First-principles data

| formula | space group | method | result |
|---|---|---|---|
| monoclinic Li9Al4 intermetallic | C2/m | r2SCAN+rVV10 | maximum plasma frequency over all directions 4.73 eV; plasma frequency anisotropy (ωp,max − ωp,min) 1.26 eV |
| K2Au3 | Immm | r2SCAN+rVV10 | maximum plasma frequency over all directions 5.13 eV; plasma frequency anisotropy (ωp,max − ωp,min) 2.63 eV |
| tetragonal thorium palladium phosphide (Th2Pd2P) | I4/mmm | r2SCAN+rVV10 | maximum plasma frequency over all directions 4.14 eV; plasma frequency anisotropy (ωp,max − ωp,min) 2.84 eV |
| tetragonal rubidium copper mercury telluride (Rb10Cu7Hg5Te20) | P-4m2 | r²SCAN | maximum plasma frequency over all directions 4.73 eV; √⟨v_F²⟩ 10.57 10⁵ m/s; ρλ product 44.6 10⁻¹⁶ Ω m²; ρ0λ along the optimal transport axis 29.7 10⁻¹⁶ Ω m²; charge-current spin polarization Pj (majority spin positive) 0.0 % |